Heusler Co2NbAl (Fm-3m), (211) surface by r²SCAN -> WF 3.91 eV
MoNbGe2Sb2(001) slab (Pmma) by r²SCAN -> WF 4.98 eV
YAgSn2 (P4/mmm), (110) surface by r²SCAN -> WF 3.98 eV
Pd6Co2Fe(2-1-11) slab (P-31m) by r²SCAN -> WF 4.88 eV
PbInPtPd(131) slab (Cmcm) by r²SCAN -> WF 4.40 eV
Pb3Mg3Lu2(10-13) slab (P63/mcm) by r²SCAN -> WF 3.71 eV
SnCoMn2(100) slab (Imm2) by r²SCAN -> WF 3.90 eV
Ba2Rh2Cu4P5 (I4/mmm), (107) surface by r²SCAN -> WF 3.99 eV